| Formula | Space group | Case | Method | Remark | Voronoi spin population of the atom [electrons] |
|---|---|---|---|---|---|
| 4H-SiC | P6₃mc | Sc_Si–Be_Si complex, 4H polytype, charge -2, spin 1/2, on the hexagonal site of Si and the quasi-cubic site of Si, about Cs symmetry, nucleus: C with 2 Si at 1.83 Å, 1 Be at 1.88 Å and 1 Sc at 2.11 Å, with the most spin | r2SCAN on HSE06 geometries | - | 0.585 |
| monoclinic HfO2 | P21/c | Sc on Hf's site next to Sc on Hf's site, charge -1, spin 1/2, about C1 symmetry, nucleus: Hf with 7 O at 2.04 to 2.23 Å, 2.21 Å from the atom with the most spin | DD-PBE0 on HSE06 geometries | this charge is never the stable one | -0.012 |